Crystal, Symmetry, Case, Method, Remark, Result, experiment
orthorhombic Ag2GeS3, "Cmc2_1, #36", -, GW (G0W0@HSE06), -, onset of strong absorption (10 per μm) 2.807 eV; reflectance at 589 nm 21.95 %; refractive index at 589 nm 2.763; extinction coefficient at 589 nm 0.002; refractive index at 193 nm 2.527; extinction coefficient at 193 nm 1.419, -
tetragonal Cu3PS4, "I-42m, #121", -, MVS, -, onset of strong absorption (10 per μm) 2.095 eV; reflectance at 589 nm 34.39 %; refractive index at 589 nm 3.763; extinction coefficient at 589 nm 0.505; refractive index at 193 nm 2.312; extinction coefficient at 193 nm 1.486, -
orthorhombic CrInO6Sc, "Fmm2, #42", -, DFT-r2SCAN, -, onset of strong absorption (10 per μm) 2.711 eV; reflectance at 589 nm 21.20 %; refractive index at 589 nm 2.706; extinction coefficient at 589 nm 0.000; refractive index at 193 nm 1.917; extinction coefficient at 193 nm 0.925, -
tetragonal CdCsO4TiTl, "I-4, #82", -, r²SCAN50+SOC, -, onset of strong absorption (10 per μm) 6.918 eV; reflectance at 589 nm 8.605 %; refractive index at 589 nm 1.830; extinction coefficient at 589 nm 0.000; refractive index at 193 nm 2.253; extinction coefficient at 193 nm 0.000, -
rhombohedral In6O12Te, "R-3, #148", "S substitutional on O (SO) (2-fold site), dopant: S, 4.17%", DFT-r2SCAN, -, onset of strong absorption (10 per μm) 3.452 eV; reflectance at 589 nm 14.34 %; refractive index at 589 nm 2.217; extinction coefficient at 589 nm 0.049; refractive index at 193 nm 2.151; extinction coefficient at 193 nm 0.688, -
Mg3SnSSe3, Cm, -, optB86b-vdW, -, onset of strong absorption (10 per μm) 2.134 eV; reflectance at 589 nm 38.65 %; refractive index at 589 nm 4.251; extinction coefficient at 589 nm 0.382; refractive index at 193 nm 2.013; extinction coefficient at 193 nm 1.983, -
Hg2SiGeO6, R-3, -, DFT-HSE06, -, onset of strong absorption (10 per μm) 4.544 eV; reflectance at 589 nm 12.50 %; refractive index at 589 nm 2.094; extinction coefficient at 589 nm 0.000; refractive index at 193 nm 2.308; extinction coefficient at 193 nm 0.772, -
rhombohedral MgO3Zr, "R3c, #161", -, DFT-HSE06, -, onset of strong absorption (10 per μm) 6.696 eV; reflectance at 589 nm 9.834 %; refractive index at 589 nm 1.914; extinction coefficient at 589 nm 0.000; refractive index at 193 nm 2.511; extinction coefficient at 193 nm 0.005, -
tetragonal AgLi2PSe4, "I-42m, #121", -, DFT-r2SCAN, -, onset of strong absorption (10 per μm) 2.281 eV; reflectance at 589 nm 26.25 %; refractive index at 589 nm 3.096; extinction coefficient at 589 nm 0.114; refractive index at 193 nm 2.223; extinction coefficient at 193 nm 0.914, -
monoclinic Cu2Ga2S2Se3Zn, "Cm, #8", -, DFT-PBEsol, -, onset of strong absorption (10 per μm) 1.731 eV; reflectance at 589 nm 31.63 %; refractive index at 589 nm 3.382; extinction coefficient at 589 nm 0.765; refractive index at 193 nm 2.066; extinction coefficient at 193 nm 2.247, -
monoclinic ordered SrTe1.5Se1.5, "Cm, #8", -, WC, -, onset of strong absorption (10 per μm) 1.211 eV; reflectance at 589 nm 53.19 %; refractive index at 589 nm 5.003; extinction coefficient at 589 nm 2.592; refractive index at 193 nm 1.518; extinction coefficient at 193 nm 1.711, -
β-cristobalite-type GeO2, "I-42d, #122", -, RS-DDH, -, onset of strong absorption (10 per μm) 8.268 eV; reflectance at 589 nm 4.221 %; refractive index at 589 nm 1.517; extinction coefficient at 589 nm 0.000; refractive index at 193 nm 1.641; extinction coefficient at 193 nm 0.000, GeO2 (amorphous): refractive index = 1.607 (at 589 nm)
monoclinic Mo2O8Zr, "C2/c, #15", -, B3PW91, -, onset of strong absorption (10 per μm) 5.014 eV; reflectance at 589 nm 14.17 %; refractive index at 589 nm 2.208; extinction coefficient at 589 nm 0.000; refractive index at 193 nm 2.750; extinction coefficient at 193 nm 1.460, -
orthorhombic ordered Cd2Si0.5Ge0.5Se4, "Amm2, #38", -, DFT-PBEsol, -, onset of strong absorption (10 per μm) 2.312 eV; reflectance at 589 nm 28.02 %; refractive index at 589 nm 3.226; extinction coefficient at 589 nm 0.259; refractive index at 193 nm 1.968; extinction coefficient at 193 nm 2.006, -
monoclinic ordered GeSe0.25Te0.25S0.5, "Pm, #6", -, HLE16, doubtful, onset of strong absorption (10 per μm) 0.886 eV; reflectance at 589 nm 58.38 %; refractive index at 589 nm 4.130; extinction coefficient at 589 nm 3.657, -
monoclinic H2S3SeV2, "Pm, #6", -, HSE12, -, onset of strong absorption (10 per μm) 2.852 eV; reflectance at 589 nm 34.94 %; refractive index at 589 nm 3.891; extinction coefficient at 589 nm 0.001; refractive index at 193 nm 1.901; extinction coefficient at 193 nm 2.619, -
hexagonal C9Ca9Se2Te, "P-62m, #189", -, DD-RSH-CAM, -, onset of strong absorption (10 per μm) 3.171 eV; reflectance at 589 nm 17.68 %; refractive index at 589 nm 2.451; extinction coefficient at 589 nm 0.000; refractive index at 193 nm 2.321; extinction coefficient at 193 nm 1.116, -
monoclinic ordered Li2ZnSi0.5Ge0.5S4, "C2, #5", -, DD-RSH-CAM, -, onset of strong absorption (10 per μm) 5.158 eV; reflectance at 589 nm 13.80 %; refractive index at 589 nm 2.182; extinction coefficient at 589 nm 0.000; refractive index at 193 nm 3.265; extinction coefficient at 193 nm 0.659, -
orthorhombic O4SeTe, "Pmc2_1, #26", -, RS-DDH, -, onset of strong absorption (10 per μm) 5.721 eV; reflectance at 589 nm 11.84 %; refractive index at 589 nm 2.050; extinction coefficient at 589 nm 0.000; refractive index at 193 nm 2.873; extinction coefficient at 193 nm 1.071, -
tetragonal S5SnSr4, "I4/m, #87", -, DFT-HSE06, -, onset of strong absorption (10 per μm) 2.150 eV; refractive index at 193 nm 1.802; extinction coefficient at 193 nm 1.182, -
monoclinic O7SrTi3, "P2_1/m, #11", -, DFT-HSE06, -, onset of strong absorption (10 per μm) 4.889 eV; reflectance at 589 nm 13.98 %; refractive index at 589 nm 2.194; extinction coefficient at 589 nm 0.000; refractive index at 193 nm 2.181; extinction coefficient at 193 nm 1.565, -
Mg2Ag4SnGeSe8, C2, -, DFT-r2SCAN, -, onset of strong absorption (10 per μm) 1.876 eV; reflectance at 589 nm 30.30 %; refractive index at 589 nm 3.027; extinction coefficient at 589 nm 1.075; refractive index at 193 nm 2.227; extinction coefficient at 193 nm 1.784, -
trigonal Al3Ge2NbO14Sr3, "P321, #150", -, DFT-PBEsol, -, onset of strong absorption (10 per μm) 4.167 eV; reflectance at 589 nm 10.67 %; refractive index at 589 nm 1.970; extinction coefficient at 589 nm 0.000; refractive index at 193 nm 1.898; extinction coefficient at 193 nm 0.605, -
rhombohedral GeO3Sn, "R-3, #148", -, rev-vdW-DF2, -, onset of strong absorption (10 per μm) 2.941 eV; reflectance at 589 nm 16.98 %; refractive index at 589 nm 2.402; extinction coefficient at 589 nm 0.000; refractive index at 193 nm 2.121; extinction coefficient at 193 nm 0.897, -
Sb4SiSe4S4, Imm2, -, DFT-r2SCAN, -, onset of strong absorption (10 per μm) 1.840 eV; reflectance at 589 nm 37.74 %; refractive index at 589 nm 4.102; extinction coefficient at 589 nm 0.571; refractive index at 193 nm 1.259; extinction coefficient at 193 nm 1.772, -
ZnAg2SiS4, Fmm2, -, DFT-HSE06, -, onset of strong absorption (10 per μm) 4.100 eV; reflectance at 589 nm 16.80 %; refractive index at 589 nm 2.389; extinction coefficient at 589 nm 0.000; refractive index at 193 nm 2.687; extinction coefficient at 193 nm 1.432, -
orthorhombic Cd2GeSe4, "Fmm2, #42", -, GAM, -, onset of strong absorption (10 per μm) 2.414 eV; reflectance at 589 nm 26.07 %; refractive index at 589 nm 3.059; extinction coefficient at 589 nm 0.272; refractive index at 193 nm 1.975; extinction coefficient at 193 nm 1.811, -
orthorhombic C8CoCuN12, "Cmmm, #65", -, HSEsol, not the ground state; doubtful, onset of strong absorption (10 per μm) 6.281 eV; reflectance at 589 nm 7.414 %; refractive index at 589 nm 1.748; extinction coefficient at 589 nm 0.000; refractive index at 193 nm 2.452; extinction coefficient at 193 nm 0.350, -
monoclinic GeN2OSi, "Cc, #9", -, SCAN, -, onset of strong absorption (10 per μm) 5.763 eV; reflectance at 589 nm 9.665 %; refractive index at 589 nm 1.902; extinction coefficient at 589 nm 0.000; refractive index at 193 nm 2.428; extinction coefficient at 193 nm 0.496, -
monoclinic BeCd2Mg3S3Te3, "Cm, #8", -, DFT-PBEsol, -, onset of strong absorption (10 per μm) 3.070 eV; reflectance at 589 nm 23.08 %; refractive index at 589 nm 2.843; extinction coefficient at 589 nm 0.124; refractive index at 193 nm 1.863; extinction coefficient at 193 nm 2.196, -
orthorhombic ordered SrTe2.5Se0.5, "Cmm2, #35", -, B3LYP, -, onset of strong absorption (10 per μm) 2.393 eV; reflectance at 589 nm 33.63 %; refractive index at 589 nm 3.753; extinction coefficient at 589 nm 0.159; refractive index at 193 nm 1.772; extinction coefficient at 193 nm 2.000, -
cubic C, "Fd-3m, #227", -, WC, -, onset of strong absorption (10 per μm) 5.676 eV; reflectance at 589 nm 17.61 %; refractive index at 589 nm 2.446; extinction coefficient at 589 nm 0.000; refractive index at 193 nm 3.005; extinction coefficient at 193 nm 0.328, "refractive index = 2.42 (diamond, average index)"